First-principles data

We ran HSE06-D3(BJ)//r²SCAN+rVV10 on the reaction O-H* + O-SiHCl2* → (O)2SiHCl* + HCl (later ligand exchange; following O-H* + SiHCl3 → O-SiHCl2* + HCl; the grafted Si is bonded to one O of the surface) on amorphous SiO2 with 4.1 OH per nm² (1.45 nm² cell) (remark: r2SCAN+rVV10 missed its lab check on barriers; one patch of a glass that a learned potential made) and found that its forward activation energy is 1.13 eV, its backward barrier from the adsorbed products is 1.12 eV and its overall reaction barrier, maximum energy rise from any state to a subsequent state, including product desorption is 1.13 eV.
We ran RPBE//r²SCAN+rVV10 on the etch step (*Si)SiH2Cl + HF(g) + H2O(g) → *SiH + H2O(g) + SiH2ClF(g) (HF breaking the last Si-Si back bond, with H2O as the proton's relay) on (111) surface of silicon with every outermost atom terminated by a single hydrogen atom (1.15 nm² slab model) (remark: r2SCAN+rVV10 missed its lab check on barriers) and found that its activation energy from the adsorbed state is 1.24 eV, its ETS (relative to separated reactants) is 0.91 eV, its backward barrier from the surface-bound products is 1.99 eV and its effective barrier (largest energy rise from an earlier to a later state along the pathway, including desorption) is 1.32 eV.
We ran rev-vdW-DF2//r²SCAN+rVV10 on the reaction SiH2CH3* + H* → SiH2* + CH4(g) (elimination from an adsorbed fragment; the group's CH3 leaves with the other site's H) at neighbouring atoms of two dimers in one row (Ge-SiH2CH3 and Ge-H) on otherwise H-passivated Si(001)-2×1 surface (lateral cell area of 2.36 nm²) (remark: not checked against measurements) and found that its forward activation energy is 2.35 eV.
When the reaction N-H* + Hf(OtBu)4 → N-Hf(OtBu)3* + tBuOH (Hf(OtBu)4 = tetrakis(tert-butoxo)hafnium) at a full inhibitor layer of butanal (bound by butanal → C4H8O*; 0.9 per nm²) on a-Si3N4 with 4.3 NH2/nm² and 4.3 NH/nm² (slab cell with a surface area of 1.16 nm²) is calculated with optB88-vdW//r²SCAN+rVV10 (remark: not checked against measurements; an unconfirmed saddle; crowded by its periodic images; its edge-sharing tetrahedra may be unusually reactive; one patch of a glass that a learned potential made; the slab has a lower form), the activation barrier from the adsorbed state is 0.76 eV.